First-principles data

Calculations on the (101) surface of Ba2CaCu2ZnO6 [P4/mmm, no. 123] (d_slab = 11.0 Å) with HSE06 (remark: doubtful: it includes the strain energy of another functional's geometry) yield a specific surface energy of 0.61 J/m².
Calculations on the (100) surface of La2Sb [P4/nmm, no. 129] (d_slab = 9.2 Å) with PET-OMat-S (machine-learned potential) yield a specific surface energy of 0.69 J/m².
Calculations on the (110) surface of Ti2Ag5 [I4/mmm, no. 139] (d_slab = 4.1 Å) with HSE06 (remark: doubtful: it includes the strain energy of another functional's geometry) yield a specific surface energy of 1.33 J/m².
With PBEsol, we obtain for the (001) surface of Rh2Ga5 [C2/c, no. 15] (d_slab = 7.1 Å) a specific surface energy of 1.07 J/m².
With r²SCAN+rVV10, we obtain for the (100) surface of Ni2GaGe2 [Pmmn, no. 59] (d_slab = 4.0 Å) a specific surface energy of 1.21 J/m².
Calculations on the (10-10) surface of Sr6RhGa2 [P-62m, no. 189] (d_slab = 22.9 Å) with r2SCAN yield a specific surface energy of 0.51 J/m².
With PET-MAD-S 1.6 (machine-learned potential), we obtain for the (100) surface of CaZn3Ge2 [C2/m, no. 12] (d_slab = 21.5 Å) a specific surface energy of 0.89 J/m².
With HISS, we obtain for the (100) surface of In4GaAsSb4 [Imm2] (9.0 Å film) (remark: doubtful: it includes the strain energy of another functional's geometry) a specific surface energy of 0.50 J/m².
With LDA, we obtain for the (110) surface of Ir3Se2Te4 [C2/m, no. 12] (d_slab = 7.7 Å) (remark: doubtful: it includes the strain energy of another functional's geometry) a specific surface energy of 1.47 J/m².
Calculations on the (010) surface of YC [C2/m, no. 12] (d_slab = 8.7 Å) with vdW-DF-cx (remark: doubtful: it includes the strain energy of another functional's geometry) yield a specific surface energy of 1.79 J/m².
Calculations on the (11-20) surface of SrRhO6I [P312, no. 149] (d_slab = 5.2 Å) with PBEsol yield a specific surface energy of 0.76 J/m².
With r2SCAN, we obtain for the (110) surface of HfZr2Zn3 [P4/mmm, no. 123] (d_slab = 4.6 Å) (remark: doubtful: the cell's symmetry or starting geometry may have kept it from a lower structure) a specific surface energy of 1.91 J/m².